- Q³ α-cristobalite SiO2(101) surface (4.9 SiOH nm⁻²), band of the bend of OH bonded to Si (mixed with the motion of the slab's own bonds; Si-O stretch of OH bonded to Si; the lower in wavenumber of 2 such; 2 modes per cell) at the reacting site before the step O-HfCl3* + HCOOH → O-HfCl2(O2CH)* + HCl (earlier: HfCl4 binds at O-H and loses Cl as HCl), 1.6 nm² surface cell: r²SCAN+rVV10 (remark: such values missed their lab check in r2SCAN+rVV10; less sure, as it couples to atoms that were held) intensity-weighted centroid of the harmonic frequencies 863 cm⁻¹